First-principles data

formula  system  theory  remark  segregation energy from its most stable site in bulk Mo (negative if bound) (most stable site) [eV]
bcc Mo Σ9 (114)[11̄0] symmetrical tilt grain boundary containing Ag  number of solute atoms per unit GB area = 1.19 nm⁻²  RPBE  the same calculation in r2SCAN missed its lab check  -1.33